First-principles data

* baddeleyite-type hafnium oxide, S incorporated on the O sublattice neighboring Lu incorporated on the Hf sublattice (SO–LuHf), charge 0, spin 1/2, on the O site with 3 Hf at a mean 2.08 Å, about C1 symmetry, nucleus: O with 2 Hf at 2.02 to 2.08 Å and 1 Lu at 2.17 Å, 3.06 Å from the atom with the most spin: PBEsol on HSE06 geometries (remark: this charge is never the stable one) ¹⁷O Fermi contact term -4.98 MHz, anisotropic ¹⁷O hyperfine coupling constant b (A∥ = a + 2b) -3.42 MHz, ¹⁷O quadrupole coupling constant -1.07 MHz, Voronoi spin population of the atom 0.024 electrons